Hf3ZrS7Se in No. 156 / rev-vdW-DF2 / onset of strong absorption (10 per μm) 1.655 eV / reflectance at 589 nm 43.20 % / refractive index at 589 nm 4.118 / extinction coefficient at 589 nm 1.674 / refractive index at 193 nm 2.139 / extinction coefficient at 193 nm 2.036
In2STe2 in No. 44 / TPSS / calculated smallest direct gap 1.141 eV